Computed values

crystal; space group; case; method; density of states N(E) averaged over approximately EF ± 0.4 eV [states/eV per atom]
PtPd3Al3Ge; R3; neutral Pt vacancy, 32-atom cell; HISS; 0.149